Simulation summary

| Compound | Space group | experimental value | Method | Remark | Top optical phonon [cm-1] |
|---|---|---|---|---|---|
| MgCdHgTe3 | Imm2 | - | PET-OMAD-S (machine-learned potential) | without LO-TO splitting | 252 |
| TiPd2Ag | Pmmn | - | MACE-MPA-0 (machine-learned potential) | without LO-TO splitting | 216 |
| In3PSb2 | Imm2 | - | PET-OMat-S (machine-learned potential) | without LO-TO splitting | 284 |
| Fe3Co2 | Fmmm | - | EAM (force field) | without LO-TO splitting | 308 |
| RuNiAl3 | I4mm | - | PET-OMat-S (machine-learned potential) | without LO-TO splitting | 419 |
| Bi2Sb4Se6Te3 | C2/m | - | PET-MAD-S 1.6+D3(BJ) (machine-learned potential) | without LO-TO splitting | 199 |
| Be3ZnO4 | Amm2 | - | PBEsol | without LO-TO splitting | 900 |
| half-Heusler TiNiSi | - | - | PET-OMat-S (machine-learned potential) | without LO-TO splitting | 334 |
| ordered SnS1.25Se0.75 | P3m1 | - | PBE+D3(BJ) | without LO-TO splitting | 313 |
| Fe2CoNi | Pmmm | - | EAM (force field) | without LO-TO splitting | 297 |
| GaVGe2 | P3m1 | - | PET-OMat-S (machine-learned potential) | without LO-TO splitting | 303 |
| PtPdGeSi | Pmc21 | - | MACE-MPA-0 (machine-learned potential) | without LO-TO splitting | 331 |
| YScN2 | C2/m | - | r2SCAN | without LO-TO splitting | 623 |
| AgCuCl2 | P3m1 | - | PBE | without LO-TO splitting | 238 |
| antimony telluride | Pnma | Sb2Te3 (rhombohedral): highest zone-centre phonon = 165 cm⁻¹ (A1g mode) | LDA | without LO-TO splitting | 166 |
| VWN2 | Imm2 | - | PBE | without LO-TO splitting | 634 |
| PtPdSi2 | Pmc21 | - | MACE-MPA-0 (machine-learned potential) | without LO-TO splitting | 348 |
| BaSrNF | R3m | - | PBEsol | without LO-TO splitting | 422 |
| PtCrSb2 | P-3m1 | - | MACE-MPA-0 (machine-learned potential) | without LO-TO splitting | 179 |
| TiWSi4 | F222 | - | PET-OMat-S (machine-learned potential) | without LO-TO splitting | 444 |
| Al4PAsSb2 | Cm | - | PBEsol | without LO-TO splitting | 407 |
| Nb2SiC | P4/mmm | - | PET-OMAD-S (machine-learned potential) | without LO-TO splitting | 500 |
| CoCu2 | Fm-3m | - | PBEsol | without LO-TO splitting | 266 |
| Ta2NbC3 | P-3m1 | - | SevenNet-0 (machine-learned potential) | without LO-TO splitting | 580 |